First-principles data

Formula	Symmetry	Theory	Result
ThCaK2F8	I-4m2, No. 119	r2SCAN	mean Bader basin volume (K) 17.6 Å³; mean Bader basin volume (Ca) 12.2 Å³; mean Bader basin volume (Th) 17.4 Å³; mean Bader basin volume (F) 15.4 Å³
RbSbO5H4	P-1, No. 2	r2SCAN	electron density of states mass 0.49 m_e; effective density of conduction states at 300 K 8.6e+18 per cm³; distance to the next conduction band 2.20 eV; hole mass 21 m_e; hole density of states mass 22 m_e; effective density of valence states at 300 K 2.5e+21 per cm³
Mn3TiO6	P1	r2SCAN+U	electrons per atom (filled shells, Mn 3d) 5.0; band centre from the valence band top (filled shells, Mn 3d) -3.79 eV; electrons per atom (filled shells, Ti 3d) 1.9; band centre from the valence band top (filled shells, Ti 3d) -4.79 eV; electrons per atom (filled shells, O 2p) 5.1; band centre from the valence band top (filled shells, O 2p) -4.14 eV
C10H22MgO2	C2/c, No. 15	r2SCAN+rVV10	electrons per atom (filled shells, H 1s) 0.7; band centre from the valence band top (filled shells, H 1s) -6.02 eV; electrons per atom (filled shells, C 2p) 3.1; band centre from the valence band top (filled shells, C 2p) -5.83 eV; electrons per atom (filled shells, O 2p) 4.2; band centre from the valence band top (filled shells, O 2p) -6.40 eV
Bi3Pd12V	P4/mmm, No. 123	r2SCAN	states at the Fermi level 0.52 per eV per atom
Y4CAsS2	I4/mmm	r2SCAN	permittivity at 633 nm (ε1) 4.1; permittivity at 633 nm (ε2) 7.9
Fe5Pd5Pt2	C2/m	r2SCAN	mean Bader basin volume (Fe) 10.7 Å³; mean Bader basin volume (Pd) 15.9 Å³; mean Bader basin volume (Pt) 18.4 Å³
ordered Sn0.8Ge0.2S	I4, No. 79	HSE06	theoretical least direct gap 0.73 eV; theoretical band gap with spin-orbit coupling 0.63 eV; theoretical least direct gap with spin-orbit coupling 0.64 eV
PdMg2Sr2	C2/c, No. 15	r2SCAN	field gradient Vzz (Sr) 1.72 ×10²¹ V/m²; field gradient's asymmetry (Sr) 0.68; quadrupole coupling size (Sr) 12.7 MHz; highest NQR line (Sr) 2.04 MHz; field gradient Vzz (Mg) 1.13 ×10²¹ V/m²; field gradient's asymmetry (Mg) 0.59
Zr3Np2CeN6	C2/m, No. 12	r2SCAN	volume 14 Å³/atom
BaMg2Si2	P21/m	r2SCAN	mean interband ε2 from 800 to 2500 nm 9.2
ZnNi2Y2	Immm, No. 71	r2SCAN	interband ε2 (0.5 eV) 42; interband ε2 (0.75 eV) 49; interband ε2 (1 eV) 39; interband ε2 (1.25 eV) 29; interband ε2 (1.5 eV) 21; interband ε2 (2 eV) 18